BiSb3S2Te4 (Cm), Pb substituting for Sb (site 3 of 3), 1 in 9 | vdW-DF-cx (remark: doubtful) | net spin magnetic moment per cell: 0.147 μB | maximum site-projected spin moment: 0.014 μB
B2 AlFe, (1 1 0) surface, 10.1 Å film | PET-OMat-S (machine-learned potential) | surface energy per unit area: 1.86 J/m²
LaRu2Al2B (lanthanum ruthenium aluminum boride) (No. 123), neutral Ru on the Al site (Ru(Al)), 24-atom cell, from the pure elements | r²SCAN | defect formation enthalpy ΔHf: 2.45 eV
WO2 (tungsten oxide), (110)-oriented film, about 10 Å thick | PBE | computed bandgap energy: 0.00 eV
Cd-In compound CdIn (No. 65), (0 1 0) surface, 18.9 Å film | PBEsol | WF: 4.08 eV
ordered InP0.5As0.5 (No. 122), (1 1 0) surface, 6.3 Å film | PBE+D3(BJ) | E_vac − E_CBM: 4.45 eV
zinc-blende InN, (1 1 0) surface, 8.9 Å film | PBE | ionization energy: 5.20 eV
CSi (No. 156), (11-20) surface, 9.3 Å film | optB88-vdW | WF: 5.08 eV; vs measured: CSi (4H, P63mc): work function = 4.5 eV
RbInTe2, (101) film, about 8 Å thick, with Au for the outermost Rb | rVV10 | E_vac − E_CBM: 4.13 eV
Au (Fm-3m), Ag substituting for Au, 1 in 27 | PBEsol (remark: doubtful) | density of states within about 0.4 eV of the Fermi energy: 0.342 states/eV per atom
TlVO3 (thallium vanadium oxide) (No. 57), (0 1 0) surface, 21.9 Å film | PBE+U (remark: doubtful: it includes the strain energy of another functional's geometry) | surface energy per unit area: 0.22 J/m²
Li2TaNbO6 (lithium tantalum niobium oxide) (No. 146) | PW91 | cell volume per atom: 10.9 Å3/atom